DFT results

We ran RPBE ΔSCF on r2SCAN+rVV10 geometries on a surface Ir atom (bonded to 9 Ir, and to C and Co of the adsorbate; 0.2 Å above the adsorbate-free surface's top heavy atom; one of 2 alike) beside the adsorbed product of the step CoCp(CO)2 → Co(C5H5)(CO)* + CO* on uncovered (111) face of iridium (surface coverage 0.98 nm⁻²) (remark: its lab check passed, but had no case like this; the product may have lower forms) and found that its Fermi-referenced Ir 4f7/2 XPS binding energy calibrated to a single measured peak is 60.43 eV and its Ir 4f7/2 binding energy shift relative to the substrate peak is -0.38 eV.